Calculations on Cu2SnS3 [Cc] with r2SCAN+rVV10 yield a shear modulus μ of 29 GPa and a Young's modulus of 77 GPa.

With vdW-DF-cx, we obtain for CaInSb [P4/nmm] a total magnetic moment per atom of 0.00 μB per atom.

With r2SCAN+rVV10, we obtain for Au₃HfTe₄ [P-43m] a bulk elastic modulus of 33 GPa.

With r2SCAN, we obtain for the (100) surface of YMoC2 [Pnma] a surface energy per unit area of 2.12 J/m2.

With r2SCAN, we obtain for Th₂Rh₃Sn₅ [Cmc2₁] a bulk elastic modulus of 116 GPa.

With r2SCAN, we obtain for quadruple perovskite SrCu3Fe4O12 [Im-3] a heat of formation of -1.44 eV per atom.

With r2SCAN, we obtain for the (10-2) surface of Ag3NiF6 [P21/c] a vacuum work function of 6.25 eV.

Calculations on Au2SnSeS2 [Cmc21] with derived from the RPA on the volume (on r2SCAN's orbitals) yield a density calculated in the random-phase approximation of 7.08 g cm⁻³.